Simulation summary

[r²SCAN+rVV10] wurtzite AlN with Lu on 33.3% of the cation sites, (0001) film at -2% biaxial strain, one quasi-random Al32Lu16N48 cell (remark: this method missed its lab check): optical permittivity perpendicular to c = 5.03, optical permittivity along c = 5.17